[r2SCAN+rVV10] Rb2CeTe3 [C2/m]: splitting of the top two valence bands = 0.00 eV